Calculated properties

Calculations on Bi2La [#65] with r2SCAN+rVV10 yield an unscreened Drude ħω_p of 4.51 eV, a lowest of the three principal unscreened plasma energies of 3.07 eV, a lowest plasmon frequency of 13.17 eV, a total solar absorptance of an opaque surface of 41 %, a visible light transmittance of a 10 nm film of 19 % and a hyperbolic bandwidth of 0.00 eV. With DFT (r2SCAN), we obtain for Fe7Al [Fm-3m] a volume scaling exponent of the magnetic moment of 0.48 and an inverse volume compressibility of 165 GPa. With r2SCAN+rVV10, we obtain for RbBiZnS3 [P21/m] a Bi quadrupolar coupling magnitude of 167 MHz, a maximum bismuth nuclear quadrupole resonance (NQR) frequency of 27.7 MHz, a Vzz at the Zn nucleus of 2.21 ×10²¹ V/m², a η of the EFG at Zn of 0.95, a Zn quadrupolar coupling magnitude of 6.51 MHz and a maximum zinc nuclear quadrupole resonance (NQR) frequency of 1.73 MHz. Calculations on Sn3La9C2 [#164] with DFT (r2SCAN) yield a density of states at the Fermi energy including spin-orbit interaction of 0.77 per eV per atom. Calculations on H3B3O6 [#62] with r2SCAN+rVV10 yield a per-atom electron population of the occupied H(1s) states of 0.4, a H 1s-band center vs. VBM (occupied states) of -6.15 eV, a per-atom electron population of the occupied B(2p) states of 1.1, a B 2p-band center vs. VBM (occupied states) of -4.31 eV, a per-atom electron population of the occupied O(2p) states of 4.9 and an O 2p-band center vs. VBM (occupied states) of -2.80 eV. Calculations on CrCuAl2 [P4/mmm] with DFT (r2SCAN) yield a Vzz at the Cr nucleus of -0.81 ×10²¹ V/m², a η of the EFG at Cr of 0.00, a Cr quadrupolar coupling magnitude of 2.93 MHz, a maximum chromium nuclear quadrupole resonance (NQR) frequency of 1.46 MHz, a Vzz at the Cu nucleus of 4.97 ×10²¹ V/m² and a η of the EFG at Cu of 0.00. With DFT (r2SCAN), we obtain for TlLi3 [#225] (remark: metallic, and in good metals electrons carry most of the heat) a Pugh's ratio B/G of 1.72, a longitudinal acoustic velocity of 2.96 km s⁻¹, a S-wave velocity VS of 1.69 km s⁻¹, a vm of 1.88 km s⁻¹, a Debye temperature (ΘD) of 213 K and an amorphous limit of the lattice thermal conductivity of 0.51 W m⁻¹ K⁻¹. Calculations on Au2BiSb [R-3m] with r2SCAN+rVV10 yield a ρλ figure of merit along the worst transport axis of 8.82 ×10⁻¹⁶ Ω m².